Calculated properties

gas-phase dissociative ionization e⁻ + BCl2(StBu) → BCl2 + StBu⁺ (rearranged) + 2 e⁻
functional: CCSD(T)//ωB97X-D3(BJ)
remark: not checked against measurements
thermodynamic energy threshold E_thr at 0 K: 10.87 eV

the gas-phase ion-pair formation e⁻ + PH2(NMe2) → PH2⁻ + NMe2⁺ (rearranged) + e⁻
functional: B2GP-PLYP-D3(BJ)//ωB97X-D3(BJ)
remark: not checked against measurements
thermodynamic energy threshold E_thr at 0 K: 7.38 eV

gas-phase ion-pair formation e⁻ + AlMe2(iPr-amd) → AlMe(iPr-amd)⁺ + CH3⁻ + e⁻, iPr-amd: N,N'-diisopropylacetamidinato
functional: PBE0-D3(BJ)//ωB97X-D3(BJ)
remark: not checked against measurements
thermodynamic energy threshold E_thr at 0 K: 8.43 eV

gas-phase ion-pair formation e⁻ + SbH(iPr)2 → SbH(iPr)⁻ + iPr⁺ + e⁻
functional: r2SCAN-D4//ωB97X-D3(BJ)
remark: not checked against measurements
thermodynamic energy threshold E_thr at 0 K: 8.21 eV

gas-phase dissociative ionization e⁻ + Al(NMe2)3 → Al(NMe2)2 + NMe2⁺ (rearranged) + 2 e⁻
functional: CCSD(T)//ωB97X-D3(BJ)
remark: not checked against measurements
thermodynamic energy threshold E_thr at 0 K: 9.76 eV

gas-phase dissociative electron attachment e⁻ + Zr(vinyl)(NMe2)3 → Zr(NMe2)3 + C2H3⁻
functional: PBE0-D3(BJ)//ωB97X-D3(BJ)
remark: not checked against measurements
thermodynamic energy threshold E_thr at 0 K: 2.93 eV

gas-phase dissociative electron attachment e⁻ + MgCpCl → MgCp⁻ + Cl
functional: CCSD(T)//ωB97X-D3(BJ)
remark: not checked against measurements
thermodynamic energy threshold E_thr at 0 K: 3.93 eV

gas-phase dissociative electron attachment e⁻ + W(CO)5(PMe3) → W(CO)4(PMe3)⁻ + CO
functional: B2GP-PLYP-D3(BJ)//ωB97X-D3(BJ)
remark: not checked against measurements
thermodynamic energy threshold E_thr at 0 K: 0.54 eV

gas-phase ion-pair formation e⁻ + AlCl3(PMe3) → AlCl3⁻ + PMe3⁺ + e⁻
functional: CCSD(T)//ωB97X-D3(BJ)
remark: not checked against measurements
thermodynamic energy threshold E_thr at 0 K: 8.06 eV

gas-phase dissociative ionization e⁻ + ScH(NMe2)2 → ScH(NMe2)⁺ + NMe2 + 2 e⁻
functional: CCSD(T)//ωB97X-D3(BJ)
remark: not checked against measurements
thermodynamic energy threshold E_thr at 0 K: 9.89 eV

gas-phase ion-pair formation e⁻ + Y(NH2)(NEtMe)2 → Y(NEtMe)2⁺ (rearranged) + NH2⁻ + e⁻
functional: r2SCAN-D4//ωB97X-D3(BJ)
remark: not checked against measurements
thermodynamic energy threshold E_thr at 0 K: 8.26 eV

gas-phase dissociative ionization e⁻ + Si(OMe)3(dmp) → Si(OMe)2(dmp) + OCH3⁺ (rearranged) + 2 e⁻, dmp: 3-dimethylaminopropyl
functional: B2GP-PLYP-D3(BJ)//ωB97X-D3(BJ)
remark: not checked against measurements
thermodynamic energy threshold E_thr at 0 K: 12.27 eV

the gas-phase dissociative electron attachment e⁻ + Fe(CO)3(thf) → Fe(CO)2(thf)⁻ + CO, thf: tetrahydrofuran
functional: ωB97M-V//ωB97X-D3(BJ)
remark: not checked against measurements; a ground state's spin is unsure; spin-contaminated
thermodynamic energy threshold E_thr at 0 K: 1.12 eV

the gas-phase dissociative ionization e⁻ + B(CH2Ph)Cl2 → B(CH2Ph)Cl⁺ (rearranged) + Cl + 2 e⁻
functional: CCSD(T)//ωB97X-D3(BJ)
remark: not checked against measurements
thermodynamic energy threshold E_thr at 0 K: 11.48 eV

gas-phase dissociative electron attachment e⁻ + Hf(NHMe)(NMe2)3 → Hf(NHMe)(NMe2)2 + NMe2⁻
functional: PBE0-D3(BJ)//ωB97X-D3(BJ)
remark: not checked against measurements
thermodynamic energy threshold E_thr at 0 K: 3.50 eV

gas-phase dissociative electron attachment e⁻ + BMe2(NiPr2) → BMe(NiPr2) + CH3⁻
functional: PBE0-D3(BJ)//ωB97X-D3(BJ)
remark: not checked against measurements
thermodynamic energy threshold E_thr at 0 K: 4.15 eV